Compound	Space group	Case	Method	Remark	Result	experiment
orthorhombic Ag2CdSnS2Se2	Fmm2, no. 42	-	SevenNet-l3i5 (machine-learned potential)	-	Voigt–Reuss–Hill shear modulus 12.69 GPa; VRH-averaged elastic modulus E 34.88 GPa; ν (Hill average) 0.374	-
cubic Fe2Rh6B(111) surface	Fm-3m, no. 225	8.9 Å thick film	PBEsol+DMFT	-	calculated E_gap 0.0 eV	-
luzonite (Cu3AsS4)	-	iridium dopant on an arsenic site, site fraction 1/4	TM	-	density of electronic states g(E) within roughly 0.4 eV on either side of the Fermi level 0.246 states/eV per atom	-
orthorhombic Eu2Mg4SiGe3	Amm2, no. 38	-	DFT (PBEsol)	-	density of electronic states g(E) within roughly 0.4 eV on either side of the Fermi level 1.314 states/eV per atom; spin polarization near EF 71.89 %; largest atomic spin magnetic moment 6.557 Bohr magnetons; EuMg2Ge2–EuMg2Si2 mixing energy (I4/mmm endmembers as reference) 1.538 meV/atom	-
orthorhombic Pd4Ge	Cmmm, no. 65	neutral palladium-on-germanium antisite, 30-site supercell, μ_Ge at the Ge-rich limit	PET-OMat-S (machine-learned potential)	-	E_f 3.5 eV	-
TiMnSb	Pnma	(001) surface, 11.7 Å film	BLYP	doubtful	net magnetization 0.8 μB/atom	-
NiPdIr4Si4	C2/m	-	r2SCAN meta-GGA	-	S-wave velocity of the polycrystalline material 2.025 km/s; Debye temperature (elastic) 283.7 K	-
Ni3Fe	P4/nmm	(100) surface, 3.7 Å film	r2SCAN meta-GGA	-	mean nearest-neighbor separation 2.329 Å; vertical distance between the film's topmost and bottommost nuclei 2.298 Å; closest atom–atom distance 2.253 Å	-
hexagonal PuH3	P63/mmc, no. 194	carbon dopant on a hydrogen site (9-fold site), dopant: C, 5.56%	PBEsol+SOC	not the ground state	density of electronic states g(E) within roughly 0.4 eV on either side of the Fermi level 1.111 states/eV per atom; total spin magnetic moment of the cell 24.38 Bohr magnetons; largest atomic spin magnetic moment 4.367 Bohr magnetons; largest magnitude of the atomic orbital moment μL 2.717 Bohr magnetons	-
monoclinic Sr2CN2ClBr	Cm, no. 8	-	DFT-LDA	-	calculated widest DOS gap near the Fermi level EF 3.850 eV; calculated HOMO-LUMO gap 3.850 eV	-
Sc4TiIr5	P4/mmm	(110) surface, 8.7 Å film	HSE06 hybrid DFT	-	density of electronic states g(E) within roughly 0.2 eV on either side of the Fermi level 0.490 states/eV per atom	-
Mg4VO5	I4/m	(001) surface, 4.2 Å film	r2SCAN+D3(BJ)-ATM	not the ground state	largest atomic spin magnetic moment 2.383 Bohr magnetons	-
h-WO3	P63/mcm, no. 193	phosphorus dopant on an oxygen site (next to 1 W), site fraction 1/18	PBEsol+SOC	-	calculated widest DOS gap near the Fermi level EF 0.314 eV; calculated HOMO-LUMO gap 0.000 eV	undoped WO3 (phase not stated): band gap = 2.8 eV (orthorhombic)
half-Heusler GdNiBi	-	neutral oxygen at an interstitial site, 24-atom simulation cell	HSE06 hybrid DFT	-	calculated widest DOS gap near the Fermi level EF 0.273 eV; calculated HOMO-LUMO gap 0.273 eV; total spin magnetic moment of the cell 56 Bohr magnetons; largest atomic spin magnetic moment 7.097 Bohr magnetons	-
trigonal CdI2	P-3m1, no. 164	two-dimensional crystal, 1L	r2SCAN+D3(BJ)	-	energy of cleavage 0.2 J m-2	-
BaMoF6	R-3	-	BEEF-vdW	-	net magnetization 0.2 μB/atom	-
cubic Ta	Im-3m, no. 229	-	r2SCAN+rVV10	-	density of electronic states g(E) within roughly 0.4 eV on either side of the Fermi level 1.244 states/eV per atom	-
tetragonal Y2Pd4GaSn3	P-4m2, no. 115	neutral vacancy on the palladium sublattice (site 3 of 3), 30-atom simulation cell	r2SCAN meta-GGA	-	density of electronic states g(E) within roughly 0.4 eV on either side of the Fermi level 0.506 states/eV per atom	-
orthorhombic Ba2MgAsSb	Cmc21, no. 36	-	SG4	-	electron effective mass m* 0.36 mₑ	-
hexagonal ScPd2Ga(10-10) surface	P63/mmc, no. 194	11.1 Å thick film	mBEEF	doubtful: it includes the strain energy of another functional's geometry	γ_surf 1.7 J m-2	-
tetragonal TaGa2Al(100) surface	I4/mmm, no. 139	3.8 Å thick film	DFT (PBEsol)	doubtful	density of electronic states g(E) within roughly 0.2 eV on either side of the Fermi level 0.973 states/eV per atom	-
Ti3TaAl2N2	P3m1	neutral Al vacancy (next to 6 Al and 6 Ti), 32-atom cell	SCAN+rVV10	-	density of electronic states g(E) within roughly 0.4 eV on either side of the Fermi level 0.505 states/eV per atom	-
orthorhombic CaMg4Rh	Pmma, no. 51	neutral vacancy on the magnesium sublattice (5-fold site), 24-atom simulation cell	OFR2	-	density of electronic states g(E) within roughly 0.4 eV on either side of the Fermi level 0.532 states/eV per atom	-
orthorhombic SrMg5In2	Immm, no. 71	germanium dopant on an indium site, site fraction 1/6	MS2	-	density of electronic states g(E) within roughly 0.4 eV on either side of the Fermi level 0.363 states/eV per atom	-
monoclinic SrCaLa2Ag2Te6	Pm, no. 6	-	r2SCAN meta-GGA	-	E_f -1.5 eV per atom	-
orthorhombic MgCu2SiS2Se2(110) surface	Fmm2, no. 42	13.8 Å thick film	N12-SX	-	calculated direct band gap 2.287 eV	-
hexagonal IrZnGa	P-62m, no. 189	neutral vacancy on the gallium sublattice, 27-atom simulation cell	r2SCAN+SOC	-	density of electronic states g(E) within roughly 0.4 eV on either side of the Fermi level 0.371 states/eV per atom	-
tetragonal Ga2SiS	I-42d, no. 122	-	r2SCAN meta-GGA	-	V/N 22 Å³ per atom	-
monoclinic HfNi2Te3(001) surface	C2/m, no. 12	14.2 Å thick film	r2SCAN meta-GGA	-	γ_surf 0.4 J m-2	-
InGa3Se3S	-	two-dimensional crystal	DFT (PBEsol)	-	ionization energy 5.9 eV	-
cubic Sr2CaRuO6	Fm-3m, no. 225	-	r2SCAN meta-GGA	not the ground state	density 4.976 g/cc; mean nearest-neighbor separation 2.128 Å; length of lattice vector a 8.196 Å; average distance between Sr and its 12 nearest neighbours 2.902 Å	-
α′-Ag3In(111) surface	-	9.6 Å thick film	sX-LDA	-	vacuum work function 4.5 eV	-